formula & symmetry & theory & result \\
\hline
Mo$_{2}$NF$_{3}$ & Amm2, orthorhombic & r²SCAN+U & theoretical density 5.38 g/cm^3; E$_{hull}$ (compound itself excluded from the hull) 237 meV/atom \\
FeCuLu$_{2}$O$_{5}$ & Pmn2$_{1}$, orthorhombic & r²SCAN+U & theoretical density 7.69 g/cm^3; E$_{hull}$ (compound itself excluded from the hull) 21 meV/atom \\
Li$_{6}$O$_{4}$ & C2/m, monoclinic & r2SCAN meta-GGA & theoretical density 2.11 g/cm^3; E$_{hull}$ (compound itself excluded from the hull) 17 meV/atom; cohesive energy 3.87 eV/atom \\
Ru$_{3}$Mn & P6$_{3}$/mmc, hexagonal & r2SCAN meta-GGA & theoretical density 11.03 g/cm^3; E$_{hull}$ (compound itself excluded from the hull) 35 meV/atom; cohesive energy 5.56 eV/atom; N(E$_{F}$) 0.71 per eV per atom \\
TiAlScO$_{5}$ & Cm, monoclinic & r2SCAN meta-GGA & theoretical density 3.82 g/cm^3; cohesive energy 6.73 eV/atom \\
Sc2Fe3Si3 & Cmcm & r2SCAN meta-GGA & theoretical density 4.83 g/cm^3; E$_{hull}$ (compound itself excluded from the hull) 134 meV/atom; cohesive energy 4.95 eV/atom; N(E$_{F}$) 0.40 per eV per atom \\
Ir$_{5}$Ta$_{2}$Si & P$\bar{4}$m2, tetragonal & r2SCAN meta-GGA & theoretical density 17.94 g/cm^3; E$_{hull}$ (compound itself excluded from the hull) 89 meV/atom; cohesive energy 7.72 eV/atom; N(E$_{F}$) 0.31 per eV per atom \\
Fe$_{2}$Ba$_{2}$O$_{5}$ & Ama2, orthorhombic & r2SCAN meta-GGA & theoretical density 5.78 g/cm^3; cohesive energy 5.39 eV/atom \\